Computed values

cubic MoNi (Pm-3m, No. 221) / EAM (force field) (remark: without LO-TO splitting) / highest phonon wavenumber at q = 0 (without LO–TO splitting) 232 cm⁻¹
Sn4ZnSe5 (I4) / PET-OMat-S (machine-learned potential) (remark: without LO-TO splitting) / highest phonon wavenumber at q = 0 (without LO–TO splitting) 156 cm⁻¹
CuBiTe3 (Cmc21) / MACE-MPA-0 (machine-learned potential) (remark: without LO-TO splitting) / highest phonon wavenumber at q = 0 (without LO–TO splitting) 162 cm⁻¹
cubic Pb6S8Si (F-43m, No. 216) / MACE-MPA-0 (machine-learned potential) (remark: without LO-TO splitting) / highest phonon wavenumber at q = 0 (without LO–TO splitting) 465 cm⁻¹
trigonal IrKS2 (P-3m1, No. 164) / MACE-MPA-0+D3(BJ) (machine-learned potential) (remark: without LO-TO splitting) / highest phonon wavenumber at q = 0 (without LO–TO splitting) 335 cm⁻¹
monoclinic As2STe2 (P2/m, No. 10) / SevenNet-0+D3(BJ) (machine-learned potential) (remark: without LO-TO splitting) / highest phonon wavenumber at q = 0 (without LO–TO splitting) 234 cm⁻¹
monoclinic C7H3IN4 (P21, No. 4), P = 1.5 GPa / r²SCAN+D3(BJ) (remark: without LO-TO splitting) / highest phonon wavenumber at q = 0 (without LO–TO splitting) 3234 cm⁻¹
orthorhombic Hf6TaZr (Amm2, No. 38) / MACE-MPA-0 (machine-learned potential) (remark: doubtful: it relaxed to a cell whose proportions differ from the given one's by over 8%; without LO-TO splitting) / highest phonon wavenumber at q = 0 (without LO–TO splitting) 135 cm⁻¹
monoclinic Li2MgS6Y3 (C2/m, No. 12) / PBEsol (remark: without LO-TO splitting) / highest phonon wavenumber at q = 0 (without LO–TO splitting) 298 cm⁻¹
orthorhombic ordered ScSe0.25S0.75 (Cmmm, No. 65) / PET-OMAD-S (machine-learned potential) (remark: without LO-TO splitting) / highest phonon wavenumber at q = 0 (without LO–TO splitting) 370 cm⁻¹
tetragonal As5Ir5Ta4 (I-4, No. 82) / MACE-MPA-0+D3(BJ) (machine-learned potential) (remark: without LO-TO splitting) / highest phonon wavenumber at q = 0 (without LO–TO splitting) 209 cm⁻¹
triclinic CuGe2O5 (P-1, No. 2) / MACE-MPA-0+D3(BJ) (machine-learned potential) (remark: without LO-TO splitting) / highest phonon wavenumber at q = 0 (without LO–TO splitting) 759 cm⁻¹